DFT results

When trigonal Cd1 Cs1 I6 Sc1 [P312, No. 149] is calculated with HSE06, the incompressibility is 10 GPa. When orthorhombic Pd1 Pt1 Si2 Zr2 [Pmn21, No. 31] is calculated with PET-OMAD-S (machine-learned potential), the incompressibility is 168 GPa. When rhombohedral Fe1 K1 O6 Sc2 [R-3, No. 148] is calculated with CHGNet 0.3.0+D3(BJ) (machine-learned potential), the incompressibility is 89 GPa. When Li3ScAs2 [P-3m1] is calculated with PBEsol, the incompressibility is 61 GPa. We ran HSE06 on hexagonal Si5 Sr3 [P-62m, No. 189] and found that its incompressibility is 48 GPa. We ran PBEsol on tetragonal Ca1 Cu1 Ni1 P2 [I-4m2, No. 119] and found that its incompressibility is 121 GPa. When tetragonal B1 Ir1 Ni2 Zn1 [P4/mmm, No. 123] is calculated with PBEsol, the incompressibility is 215 GPa. When hexagonal B6 Nb2 Sc1 [P6/mmm, No. 191] is calculated with PET-OMat-S (machine-learned potential), the incompressibility is 238 GPa. When orthorhombic Ag2 In1 Sn1 [Amm2, No. 38] is calculated with SevenNet-l3i5 (machine-learned potential), the incompressibility is 58 GPa. When cubic Ag1 Pt1 Y2 [Fm-3m, No. 225] is calculated with PBEsol, the incompressibility is 99 GPa. We ran PBEsol on rhombohedral As2 Be1 Cs1 K2 Rb1 [R3m, No. 160] and found that its incompressibility is 16 GPa. We ran PBEsol+D3(BJ) on orthorhombic Bi1 Mg2 Sb1 Sr1 [Cmcm, No. 63] and found that its incompressibility is 42 GPa. When trigonal Mo2 S7 Se1 W2 [P3m1, No. 156] is calculated with rVV10, the incompressibility is 58 GPa. When tetragonal Al1 Cu1 Pt2 [I4/mmm, No. 139] is calculated with r2SCAN, the incompressibility is 220 GPa. When HfAgCu [I4mm] is calculated with PBEsol, the incompressibility is 144 GPa. When monoclinic P2 Sr3 [C2/m, No. 12] is calculated with PET-OMat-S (machine-learned potential), the incompressibility is 34 GPa. We ran PBEsol on RbCdIrBrCl5 [P1] and found that its incompressibility is 17 GPa. We ran HSE06 on orthorhombic In1 Mg1 Sc1 Zn1 [Pmmm, No. 47] and found that its incompressibility is 63 GPa. We ran PET-MAD-S 1.6 (machine-learned potential) on tetragonal Br2 Ca1 Cl2 Cs1 Rb1 [I4mm, No. 107] and found that its incompressibility is 18 GPa. We ran EAM (force field) on cubic Pd1 Ta3 [Pm-3n, No. 223] and found that its incompressibility is 178 GPa. When cubic Cd1 In1 Pd1 Ru1 [F-43m, No. 216] is calculated with PET-OMat-S (machine-learned potential), the incompressibility is 136 GPa. When W2GaP [P4mm] is calculated with HSEsol, the incompressibility is 206 GPa. We ran PET-OMat-S (machine-learned potential) on tetragonal In2 Pd3 W1 [P4/mmm, No. 123] and found that its incompressibility is 143 GPa. When cubic Al1 Mg1 Pt6 [Fm-3m, No. 225] is calculated with HISS, the incompressibility is 237 GPa. We ran SevenNet-l3i5 (machine-learned potential) on rhombohedral Au1 F6 Sb1 [R-3, No. 148] and found that its incompressibility is 9 GPa. We ran vdW-DF3-opt2 on cubic O8 Sr6 Zr1 [Fm-3m, No. 225] and found that its incompressibility is 92 GPa. When trigonal Cd2 Hg2 Se1 Te3 [P3m1, No. 156] is calculated with PET-OMat-S (machine-learned potential), the incompressibility is 35 GPa. When tetragonal Ag1 Ca1 Cu1 Si2 [I-4m2, No. 119] is calculated with HSE06, the incompressibility is 85 GPa. When rhombohedral Cu1 Ge2 La1 [R-3m, No. 166] is calculated with PBEsol, the incompressibility is 90 GPa. When triclinic Ta1 Ti1 W8 [P-1, No. 2] is calculated with EAM (force field), the incompressibility is 261 GPa. When tetragonal Fe1 P2 Rh1 Sr1 [I-4m2, No. 119] is calculated with optB88-vdW, the incompressibility is 94 GPa. We ran PBEsol on Ti3Cu2Zn [P4/mmm] and found that its incompressibility is 137 GPa.